Simulation summary

| Compound | Symmetry | Method | Result |
|---|---|---|---|
| SrPt2CuGa | I-4m2 | r²SCAN | states at the Fermi level 0.40 per eV per atom |
| Fr2Hg3I8 | Cm | r²SCAN+rVV10 | mean Bader basin volume (Fr) 45.9 Å³; mean Bader basin volume (Hg) 28.0 Å³; mean Bader basin volume (I) 49.6 Å³ |